formula & symmetry & system & method & remark & result \\
\hline
OsAl & Pm-3m & He migration by the interstitial mechanism, at the highest saddle for diffusion in three dimensions, He next to 1 Os and 2 Al & r2SCAN meta-GGA & - & Bader charge of He -0.18 e; Bader volume of He 3.6 Å³ \\
WC & P-6m2 & one He atom captured by the W monovacancy, He coordinated by 6 C and 8 W & r2SCAN meta-GGA & - & Bader charge of He -0.10 e; Bader volume of He 5.0 Å³ \\
vitreous SnO$_2$ & - & one He atom, at one cell's bottleneck, in a ring of 4 Sn and 4 O atoms, centred 1.56 Å from the nearest atom of the undisturbed glass, closest contacts He to O 1.96 Å and He to O 2.04 Å, at the transition state & r2SCAN+rVV10 & a learned potential made the glass & Bader charge of He -0.05 e; largest displacement of an atom of the glass 0.41 Å; strain energy of the glass 0.56 eV \\
vitreous Hf$_2$Si$_2$O$_5$N$_2$ & - & one He atom, at one cell's bottleneck, in a ring of 1 Hf, 5 Si, 4 N and 2 O atoms, centred 1.98 Å from the nearest atom of the undisturbed glass, closest contact He to O 2.17 Å, at the transition state & r2SCAN+rVV10 & a learned potential made the glass & Bader charge of He -0.03 e; largest displacement of an atom of the glass 0.19 Å; strain energy of the glass 0.09 eV \\
HfN & Fm-3m & He interstitial (He$_{\mathrm{i}}$), lowest-energy site, He coordinated by 4 N and 4 Hf & r2SCAN meta-GGA & - & Bader charge of He -0.11 e; Bader volume of He 3.2 Å³ \\
vitreous La$_2$O$_3$ & - & one He atom, at rest in the lowest-energy site of one cell, centered 2.63 Å from the nearest atom of the pristine glass, shortest contact He–O 2.67 Å & r2SCAN+rVV10 & a learned potential made the glass; a structure isn't fully relaxed & Bader charge of He -0.03 e; largest displacement of an atom of the glass 0.04 Å; strain energy of the glass 0.00 eV \\
vitreous WO$_3$ & - & one He atom, at the transition state in the bottleneck of one simulation cell, centered 3.44 Å from the nearest atom of the unperturbed glass, shortest contact He···O 3.43 Å & r2SCAN+rVV10 & a learned potential made the glass; its cells are open ones, with large voids; the top is approximate, as no saddle converged & Bader charge of He 0.00 e; largest displacement of an atom of the glass 0.02 Å; strain energy of the glass 0.00 eV \\